Sc2PtGa8 (P4/mmm)
functional: r²SCAN
volume-normalized absorption cross section of a small nanosphere in water (400–700 nm): 12 μm²/μm³
volume-normalized absorption cross section of a small nanosphere in water (700–1350 nm): 4.2 μm²/μm³

Ti2CrCo (P4/mmm)
functional: r²SCAN
volume-normalized absorption cross section of a small nanosphere in water (400–700 nm): 10 μm²/μm³
volume-normalized absorption cross section of a small nanosphere in water (700–1350 nm): 4.9 μm²/μm³

Mg2Rh5B2As (P4/mbm)
functional: r²SCAN
volume-normalized absorption cross section of a small nanosphere in water (400–700 nm): 14 μm²/μm³
volume-normalized absorption cross section of a small nanosphere in water (700–1350 nm): 5.4 μm²/μm³

Zr3Co2CuAl3 (P-62m)
functional: r²SCAN
volume-normalized absorption cross section of a small nanosphere in water (400–700 nm): 12 μm²/μm³
volume-normalized absorption cross section of a small nanosphere in water (700–1350 nm): 3.1 μm²/μm³

Ca2PdPt4Ge3 (P-4m2)
functional: r²SCAN
volume-normalized absorption cross section of a small nanosphere in water (400–700 nm): 22 μm²/μm³
volume-normalized absorption cross section of a small nanosphere in water (700–1350 nm): 5.9 μm²/μm³

WRhPt4 (Pmmm)
functional: r²SCAN
volume-normalized absorption cross section of a small nanosphere in water (400–700 nm): 8.5 μm²/μm³
volume-normalized absorption cross section of a small nanosphere in water (700–1350 nm): 2.5 μm²/μm³

HfZnSi (Pnma)
functional: r²SCAN
volume-normalized absorption cross section of a small nanosphere in water (400–700 nm): 12 μm²/μm³
volume-normalized absorption cross section of a small nanosphere in water (700–1350 nm): 4.5 μm²/μm³

Sr2CaPt4In3 (P-4m2)
functional: r²SCAN
volume-normalized absorption cross section of a small nanosphere in water (400–700 nm): 28 μm²/μm³
volume-normalized absorption cross section of a small nanosphere in water (700–1350 nm): 6.9 μm²/μm³

HfCuSi (P4/nmm)
functional: r²SCAN
volume-normalized absorption cross section of a small nanosphere in water (400–700 nm): 13 μm²/μm³
volume-normalized absorption cross section of a small nanosphere in water (700–1350 nm): 8.2 μm²/μm³

BaPt4In4 (P4_2/nmc)
functional: r²SCAN
volume-normalized absorption cross section of a small nanosphere in water (400–700 nm): 24 μm²/μm³
volume-normalized absorption cross section of a small nanosphere in water (700–1350 nm): 4.6 μm²/μm³

La2RhPdAu (P2_1/m)
functional: r²SCAN
volume-normalized absorption cross section of a small nanosphere in water (400–700 nm): 15 μm²/μm³
volume-normalized absorption cross section of a small nanosphere in water (700–1350 nm): 6.5 μm²/μm³

Nb5Ru6Ga (C2/m)
functional: r²SCAN
volume-normalized absorption cross section of a small nanosphere in water (400–700 nm): 7.6 μm²/μm³
volume-normalized absorption cross section of a small nanosphere in water (700–1350 nm): 3.3 μm²/μm³

Sr2Mg2Ga (C2/c)
functional: r²SCAN
volume-normalized absorption cross section of a small nanosphere in water (400–700 nm): 25 μm²/μm³
volume-normalized absorption cross section of a small nanosphere in water (700–1350 nm): 4.8 μm²/μm³

YTaRu2 (Fm-3m)
functional: r²SCAN
volume-normalized absorption cross section of a small nanosphere in water (400–700 nm): 12 μm²/μm³
volume-normalized absorption cross section of a small nanosphere in water (700–1350 nm): 4.0 μm²/μm³

MgZrIrPd (F-43m)
functional: r²SCAN
volume-normalized absorption cross section of a small nanosphere in water (400–700 nm): 18 μm²/μm³
volume-normalized absorption cross section of a small nanosphere in water (700–1350 nm): 5.9 μm²/μm³

ordered Mg1.5Zn1.5Ga4 (Immm)
functional: r²SCAN
volume-normalized absorption cross section of a small nanosphere in water (400–700 nm): 6.4 μm²/μm³
volume-normalized absorption cross section of a small nanosphere in water (700–1350 nm): 2.5 μm²/μm³

Y2Pd2Ge (C2/c)
functional: r²SCAN
volume-normalized absorption cross section of a small nanosphere in water (400–700 nm): 18 μm²/μm³
volume-normalized absorption cross section of a small nanosphere in water (700–1350 nm): 4.9 μm²/μm³

SrMg3Ni (Pm-3m)
functional: r²SCAN
volume-normalized absorption cross section of a small nanosphere in water (400–700 nm): 17 μm²/μm³
volume-normalized absorption cross section of a small nanosphere in water (700–1350 nm): 8.5 μm²/μm³

Zr2Fe3Ru (P6_3/mmc)
functional: r²SCAN
volume-normalized absorption cross section of a small nanosphere in water (400–700 nm): 11 μm²/μm³
volume-normalized absorption cross section of a small nanosphere in water (700–1350 nm): 3.6 μm²/μm³

Y2Rh2In (C2/c)
functional: r²SCAN
volume-normalized absorption cross section of a small nanosphere in water (400–700 nm): 16 μm²/μm³
volume-normalized absorption cross section of a small nanosphere in water (700–1350 nm): 5.7 μm²/μm³

Sc3C2 (R-3c)
functional: r²SCAN
volume-normalized absorption cross section of a small nanosphere in water (400–700 nm): 17 μm²/μm³
volume-normalized absorption cross section of a small nanosphere in water (700–1350 nm): 5.5 μm²/μm³

CaCuIn5 (P4/mmm)
functional: r²SCAN
volume-normalized absorption cross section of a small nanosphere in water (400–700 nm): 12 μm²/μm³
volume-normalized absorption cross section of a small nanosphere in water (700–1350 nm): 2.8 μm²/μm³

Fe2RuGa (F-43m)
functional: r²SCAN
volume-normalized absorption cross section of a small nanosphere in water (400–700 nm): 11 μm²/μm³
volume-normalized absorption cross section of a small nanosphere in water (700–1350 nm): 4.8 μm²/μm³

Y6AsTe3S2 (C2/m)
functional: r²SCAN+rVV10
volume-normalized absorption cross section of a small nanosphere in water (400–700 nm): 23 μm²/μm³
volume-normalized absorption cross section of a small nanosphere in water (700–1350 nm): 11 μm²/μm³

MoRu5 (Cm)
functional: r²SCAN
volume-normalized absorption cross section of a small nanosphere in water (400–700 nm): 6.0 μm²/μm³
volume-normalized absorption cross section of a small nanosphere in water (700–1350 nm): 2.8 μm²/μm³

AuZn (P2_13)
functional: r²SCAN
volume-normalized absorption cross section of a small nanosphere in water (400–700 nm): 12 μm²/μm³
volume-normalized absorption cross section of a small nanosphere in water (700–1350 nm): 2.9 μm²/μm³

PdSnAs2 (C2/m)
functional: r²SCAN
volume-normalized absorption cross section of a small nanosphere in water (400–700 nm): 12 μm²/μm³
volume-normalized absorption cross section of a small nanosphere in water (700–1350 nm): 4.2 μm²/μm³

MgTlP (R-3m)
functional: r²SCAN+rVV10
volume-normalized absorption cross section of a small nanosphere in water (400–700 nm): 3.7 μm²/μm³
volume-normalized absorption cross section of a small nanosphere in water (700–1350 nm): 0.31 μm²/μm³

ordered LaIn0.5Al2.5 (Amm2)
functional: r²SCAN
volume-normalized absorption cross section of a small nanosphere in water (400–700 nm): 13 μm²/μm³
volume-normalized absorption cross section of a small nanosphere in water (700–1350 nm): 3.6 μm²/μm³

Sn3SeS3 (P2_1/m)
functional: r²SCAN+rVV10
volume-normalized absorption cross section of a small nanosphere in water (400–700 nm): 6.8 μm²/μm³
volume-normalized absorption cross section of a small nanosphere in water (700–1350 nm): 1.6 μm²/μm³

Y6CTe5 (C2/m)
functional: r²SCAN+rVV10
volume-normalized absorption cross section of a small nanosphere in water (400–700 nm): 10 μm²/μm³
volume-normalized absorption cross section of a small nanosphere in water (700–1350 nm): 13 μm²/μm³

Rh5Si2B (Pbam)
functional: r²SCAN
volume-normalized absorption cross section of a small nanosphere in water (400–700 nm): 17 μm²/μm³
volume-normalized absorption cross section of a small nanosphere in water (700–1350 nm): 4.2 μm²/μm³